Computed values

compound, symmetry, system, functional, remark, result
stannous oxide, -, "2D form, +4% uniaxial strain in its plane, at right angles to a shortest lattice vector", rSCAN, doubtful: it relaxed to a cell whose proportions differ from the given one's by over 8%, electron affinity 2.81 eV
Cu2WS2Se2, Fmm2, at 4 GPa, GW (G₀W₀@PBEsol), -, calculated E_gap 1.10 eV
Ge8SSe4Te3, Pm, -, hybrid DFT (HSE06), -, calculated minimum direct band gap 1.116 eV
MnBi2S4, -, "2D form, +1% biaxial strain in its plane", WC, -, E_vac − E_VBM 5.57 eV
ε-Ag3Sn, Pmmn, -, DFT-PBE, -, longest Ag bond length in the first coordination shell 3.071 angstrom
Ba2ZrTiO6, P4mm, -, DFT (LDA), doubtful: it includes the strain energy of another functional's geometry, formation energy -3.54 eV atom⁻¹
Hg3SSeTe, Imm2, -, PET-OMAD-S (machine-learned potential), -, cell volume per atom 29.5 Å³/atom
antifluorite potassium bromoplatinate, -, -, revPBE, -, conduction-band effective mass 0.66 m0
ScBi2FeO6, R3, -, LAK, -, directionally averaged hole effective mass (harmonic mean) 1.690 m0; largest single-site spin moment (m_max) 4.125 Bohr magnetons
tetragonal lead titanium oxide, -, -, PBE0, -, calculated minimum direct band gap 4.245 eV
Ga3As2Bi, I-4m2, on the lattice of Ga3P2Bi, PET-OMAD-S (machine-learned potential), -, bulk modulus B 79 GPa
ZnGe2O3, -, 2D form, DFT-PBE, -, electron affinity 2.83 eV